Within DFT (r2SCAN), tetragonal Gd9Bi5O5 [P4/n, tetragonal] is found to have a C16 of -20.5 GPa. Mg2PtGe [P21/m] was studied in DFT (r2SCAN), where its C44 equals 26.2 GPa, its C55 equals 18.0 GPa, its C66 equals 59.3 GPa, its C15 equals 10.1 GPa, its C25 equals 10.9 GPa and its C35 equals 7.9 GPa. orthorhombic Sc3CoZn [Fmmm, orthorhombic] was studied in DFT (r2SCAN), where its C44 equals 33.0 GPa, its C55 equals 26.4 GPa and its C66 equals 5.6 GPa. tetragonal MoPd8 [I4/mmm, tetragonal] was studied in DFT (r2SCAN), where its C11 equals 309 GPa, its C12 equals 118 GPa, its C13 equals 174 GPa, its C33 equals 258 GPa, its C44 equals 97.4 GPa and its C66 equals 42.9 GPa. hexagonal Sc6FeGe2 [P-62m, hexagonal] was studied in DFT (r2SCAN), where its C11 equals 147 GPa, its C12 equals 41.9 GPa, its C13 equals 57.2 GPa, its C33 equals 111 GPa and its C44 equals 65.7 GPa. MoPt12Ga3 [P4/mmm] was studied in DFT (r2SCAN), where its C11 equals 335 GPa, its C12 equals 200 GPa, its C13 equals 197 GPa, its C33 equals 328 GPa, its C44 equals 90.4 GPa and its C66 equals 99.7 GPa. monoclinic Ni5O4(AsO4)2 [C2, monoclinic] was studied in r²SCAN+U, where its C44 equals 79.1 GPa, its C55 equals 52.4 GPa, its C66 equals 38.5 GPa, its C15 equals -3.5 GPa, its C25 equals 1.1 GPa and its C35 equals -23.4 GPa. Within DFT (r2SCAN), orthorhombic HfTi2C3 [Immm, orthorhombic] is found to have a C44 of 177 GPa, a C55 of 197 GPa and a C66 of 184 GPa. Within r²SCAN+rVV10, monoclinic Ba2SnTe2Se2 [P21/m, monoclinic] is found to have a C44 of 16.4 GPa, a C55 of 20.2 GPa, a C66 of 9.2 GPa, a C15 of -8.3 GPa, a C25 of 1.0 GPa and a C35 of 9.2 GPa. Within DFT (r2SCAN), orthorhombic CaY2Zn2 [Cmcm, orthorhombic] is found to have a C11 of 81.1 GPa, a C12 of 33.6 GPa, a C13 of 33.4 GPa, a C22 of 92.3 GPa, a C23 of 15.7 GPa and a C33 of 82.2 GPa. rhombohedral Ca2Ir3Al [R-3m, rhombohedral] was studied in DFT (r2SCAN), where its C11 equals 240 GPa, its C12 equals 128 GPa, its C13 equals 87.6 GPa, its C33 equals 231 GPa, its C44 equals 46.9 GPa and its C14 equals 7.7 GPa. K3SiTe3 [C2/m] was studied in r²SCAN+rVV10, where its C11 equals 35.2 GPa, its C12 equals 8.4 GPa, its C13 equals 12.3 GPa, its C22 equals 27.5 GPa, its C23 equals 11.4 GPa and its C33 equals 34.7 GPa. Within r²SCAN+U, monoclinic Ca3ZnCoO6 [C2/c, monoclinic] is found to have a C44 of 67.8 GPa, a C55 of 99.9 GPa, a C66 of 60.4 GPa, a C15 of 31.0 GPa, a C25 of -10.4 GPa and a C35 of 4.0 GPa. monoclinic WSb2S [C2/m, monoclinic] was studied in DFT (r2SCAN), where its C11 equals 82.4 GPa, its C12 equals 13.4 GPa, its C13 equals 17.2 GPa, its C22 equals 158 GPa, its C23 equals 43.3 GPa and its C33 equals 146 GPa. Within DFT (r2SCAN), orthorhombic BaNiPu2S4 [Cmcm, orthorhombic] is found to have a C11 of 126 GPa, a C12 of 50.3 GPa, a C13 of 29.9 GPa, a C22 of 106 GPa, a C23 of 48.6 GPa and a C33 of 121 GPa. rhombohedral CaIrO3 (calcium iridate) [R-3, rhombohedral] was studied in DFT (r2SCAN), where its C15 equals 2.2 GPa. Within DFT (r2SCAN), La3Rh2Al4 [C2/m] is found to have a C46 of 10.9 GPa. Rh4PdPt5 [P4/mmm] was studied in DFT (r2SCAN), where its C11 equals 408 GPa, its C12 equals 150 GPa, its C13 equals 190 GPa, its C33 equals 326 GPa, its C44 equals 125 GPa and its C66 equals 82.6 GPa. Within DFT (r2SCAN), monoclinic BaSr2RhO6 [P21/c, monoclinic] is found to have a C11 of 151 GPa, a C12 of 87.5 GPa, a C13 of 71.2 GPa, a C22 of 171 GPa, a C23 of 48.4 GPa and a C33 of 136 GPa. hexagonal Hf6Sn2Si [P-62m, hexagonal] was studied in DFT (r2SCAN), where its C11 equals 233 GPa, its C12 equals 81.4 GPa, its C13 equals 90.4 GPa, its C33 equals 178 GPa and its C44 equals 84.9 GPa. monoclinic Ag2Mg2SeO6 [C2/m, monoclinic] was studied in DFT (r2SCAN), where its C11 equals 208 GPa, its C12 equals 57.6 GPa, its C13 equals 27.2 GPa, its C22 equals 198 GPa, its C23 equals 28.6 GPa and its C33 equals 249 GPa. monoclinic Ti2Pd2Zn3 [C2/m, monoclinic] was studied in DFT (r2SCAN), where its C46 equals 8.4 GPa. monoclinic FeCuSb4 [P2/m, monoclinic] was studied in DFT (r2SCAN), where its C44 equals 31.0 GPa, its C55 equals 57.8 GPa, its C66 equals 46.5 GPa, its C15 equals 3.2 GPa, its C25 equals -6.3 GPa and its C35 equals -7.0 GPa. Within r²SCAN+rVV10, orthorhombic Sr2CaRh [Cmcm, orthorhombic] is found to have a C11 of 51.1 GPa, a C12 of 17.0 GPa, a C13 of 16.6 GPa, a C22 of 32.9 GPa, a C23 of 10.5 GPa and a C33 of 39.0 GPa. Within DFT (r2SCAN), orthorhombic Sr3Ga3Ge2 [Cmcm, orthorhombic] is found to have a C44 of 30.7 GPa, a C55 of 41.9 GPa and a C66 of 32.1 GPa. Within r²SCAN+U, orthorhombic NdMnO3 (neodymium manganite) [Pnma, orthorhombic] is found to have a C44 of 87.5 GPa, a C55 of 79.9 GPa and a C66 of 92.5 GPa. Within DFT (r2SCAN), orthorhombic Pd9Si2 [Pnma, orthorhombic] is found to have a C44 of 40.3 GPa, a C55 of 33.2 GPa and a C66 of 21.4 GPa. Within DFT (r2SCAN), monoclinic Mg8Pt2Au [C2/m, monoclinic] is found to have a C44 of 45.2 GPa, a C55 of 16.5 GPa, a C66 of 33.0 GPa, a C15 of -9.8 GPa, a C25 of 0.1 GPa and a C35 of 0.0 GPa. Within r²SCAN+U, Mg2FeTaO6 [R3] is found to have a C11 of 322 GPa, a C12 of 132 GPa, a C13 of 105 GPa, a C33 of 290 GPa, a C44 of 83.3 GPa and a C14 of 15.5 GPa. Within DFT (r2SCAN), monoclinic CaCu2GaF8 [C2/m, monoclinic] is found to have a C46 of 5.7 GPa. Within DFT (r2SCAN), triclinic Li7Nb12O24 [P-1, triclinic] is found to have a C11 of 429 GPa, a C12 of 140 GPa, a C13 of 22.7 GPa, a C22 of 421 GPa, a C23 of 19.7 GPa and a C33 of 131 GPa. Within DFT (r2SCAN), HfV6Sn6 [P6/mmm] is found to have a C11 of 228 GPa, a C12 of 55.4 GPa, a C13 of 48.6 GPa, a C33 of 259 GPa and a C44 of 77.7 GPa.